First-principles data

| compound | symmetry | system | functional | remark | result |
|---|---|---|---|---|---|
| hexagonal ScCo$_2$C (scandium cobalt carbide) | P6$_2$22, No. 180 | - | DFT-LDA | doubtful: it includes the strain energy of another functional's geometry | E$_{form}$ -0.46 eV per atom |
| RuTiTaO6 | P42nm | - | SOGGA | - | net magnetization 0.11 μB per atom |
| hexagonal intermetallic Hf$_3$RhNi$_2$Al$_3$ | P$\bar{6}$2m, No. 189 | - | GGA-PBEsol | without LO-TO splitting | ω$_{max}$(Γ) 357 cm-1 |
| rhombohedral intermetallic Rb$_2$KAu$_3$Bi$_2$ | R$\bar{3}$m, No. 166 | - | r²SCAN | - | atomic volume 33.8 Å³/atom |
| monoclinic Ag$_5$Si (silver silicide) | C2/m, No. 12 | - | SevenNet-l3i5 (machine-learned potential) | - | K$_0$ 87 GPa |
| rhombohedral SnZn$_4$Se$_4$Te | R3m, No. 160 | - | rev-vdW-DF2 | - | atomic volume 21.4 Å³/atom |
| rhombohedral Cd$_6$S$_5$Se | R3m, No. 160 | under 0.5 GPa pressure | HSE | - | theoretical band-gap energy 1.76 eV |
| triclinic Pb$_4$H$_6$Cl$_{10}$Si$_4$ | P$\bar{1}$, No. 2 | under 3 GPa pressure | HSEsol | - | theoretical band-gap energy 2.74 eV |
| tetragonal Na$_5$CuO$_2$Te | P4/mmm, No. 123 | +3.6% [100]/[001] shear strain | r²SCAN | - | strain energy per atom 0.833 meV/atom; shear stress 0.385 GPa |
| monoclinic SO$_2$ | P2$_1$, No. 4 | under 0.5 GPa pressure | CAM-B3LYP | - | theoretical band-gap energy 7.58 eV |
| rhombohedral ZnSc$_2$O (zinc scandium oxide) | R$\bar{3}$m, No. 166 | - | SevenNet-l3i5 (machine-learned potential) | doubtful: it relaxed to a cell whose proportions differ from the given one's by over 8% | K$_0$ 150 GPa |
| trigonal Pb$_2$H$_3$Br | P$\bar{3}$m1, No. 164 | - | SevenNet-0 (machine-learned potential) | doubtful: it relaxed to a cell whose proportions differ from the given one's by over 8%; without LO-TO splitting | ω$_{max}$(Γ) 689 cm-1 |